Simulation summary

Within r2SCAN+D3(BJ)-ATM, the (001) face of tetragonal ZrVSb in #139 (14.3 Å film) is found to have a surface energy σ of 1.30 J m-2.
Within BEEF-vdW, the (10-10) face of hexagonal Ca3ZnAl3Ge2 in #189 (18.1 Å film) (remark: doubtful: it includes the strain energy of another functional's geometry) is found to have a surface energy σ of 0.90 J m-2.
Within PET-OMAD-S (machine-learned potential), the (11-20) face of rhombohedral Mg3Y4Bi in #166 (8.0 Å film) is found to have a surface energy σ of 0.85 J m-2.
Within MS1, the (110) face of tetragonal ordered MgS0.5Te0.5 in #122 (8.6 Å film) is found to have a surface energy σ of 0.46 J m-2.
The (10-10) face of Hf2AlC MAX phase (14.0 Å film) was studied in r2SCAN+D3(BJ) (remark: doubtful: it includes the strain energy of another functional's geometry), where its surface energy σ equals 2.84 J m-2.
The (110) face of cubic CoNiAs in #216 (7.6 Å film) was studied in DFT (LDA) (remark: doubtful: it includes the strain energy of another functional's geometry), where its surface energy σ equals 1.75 J m-2.
Within r2SCAN+rVV10, the (001) face of clinopyroxene SrCoGe2O6 (10.5 Å film) (remark: doubtful: it includes the strain energy of another functional's geometry) is found to have a surface energy σ of 1.17 J m-2.
Within r2SCAN+SOC, the (11-20) face of hexagonal Nb4GeC2Sb in #187 (4.9 Å film) (remark: doubtful: it includes the strain energy of another functional's geometry) is found to have a surface energy σ of 2.02 J m-2.
Within DFT-PBEsol, the (100) face of tetragonal Rh3Pd in #139 (3.8 Å film) is found to have a surface energy σ of 2.52 J m-2.
The (100) face of monoclinic AuZn5 in #11 (7.7 Å film) was studied in DFT-r2SCAN, where its surface energy σ equals 1.11 J m-2.
Within vdW-DF-cx, the (001) face of tetragonal Ta2MoO6 in #136 (4.3 Å film) (remark: doubtful: it includes the strain energy of another functional's geometry) is found to have a surface energy σ of 2.38 J m-2.
Within DFT-PBEsol, the (010) face of orthorhombic UReB4 in #65 (4.6 Å film) is found to have a surface energy σ of 3.08 J m-2.
Within DFT-HSE06, the (10-11) surface of Pt2B in P63/mmc (7.3 Å film) (remark: doubtful: it includes the strain energy of another functional's geometry) is found to have a surface energy σ of 1.22 J m-2.
Within DFT-PBEsol, the (100) surface of Sc2Zn2Al in P4/mbm (13.4 Å film) is found to have a surface energy σ of 1.58 J m-2.
The (11-20) face of hexagonal ordered LaNiAs0.5P0.5 in #187 (8.1 Å film) was studied in vdW-DF-C09 (remark: doubtful: it includes the strain energy of another functional's geometry), where its surface energy σ equals 1.69 J m-2.
Within DFT-PBEsol, the (100) surface of LaCu2P2 in I4/mmm (11.6 Å film) is found to have a surface energy σ of 1.31 J m-2.
Within vdW-DF3-opt1, the (100) face of tetragonal Y2ZrP3 in #139 (5.8 Å film) (remark: doubtful: it includes the strain energy of another functional's geometry) is found to have a surface energy σ of 1.77 J m-2.
The (110) face of tetragonal AgCu2Zn3 in #123 (4.0 Å film) was studied in WC, where its surface energy σ equals 1.61 J m-2.
Within HISS, the (11-20) face of rhombohedral ordered GaP0.2As0.6Sb0.2 in #160 (6.1 Å film) (remark: doubtful: it includes the strain energy of another functional's geometry) is found to have a surface energy σ of 0.75 J m-2.
The (10-10) face of trigonal Sr2Ni3 in #164 (14.0 Å film) was studied in r2SCAN+rVV10 (remark: doubtful: it includes the strain energy of another functional's geometry), where its surface energy σ equals 1.29 J m-2.
The (010) face of monoclinic Sr3In4Ge2 in #12 (4.6 Å film) was studied in DFT-HSE06 (remark: doubtful: it includes the strain energy of another functional's geometry), where its surface energy σ equals 0.71 J m-2.
The (11-20) face of trigonal Sc3HfC2Sb2 in #156 (8.4 Å film) was studied in DFT-HSE06 (remark: doubtful: it includes the strain energy of another functional's geometry), where its surface energy σ equals 1.53 J m-2.
The (110) face of tetragonal RuRh4Al5 in #123 (4.2 Å film) was studied in optB88-vdW (remark: doubtful: it includes the strain energy of another functional's geometry), where its surface energy σ equals 2.20 J m-2.
Within DFT-r2SCAN, the (110) face of tetragonal HfTa4C5 (tetratantalum hafnium pentacarbide) in #87 (10.0 Å film) is found to have a surface energy σ of 2.72 J m-2.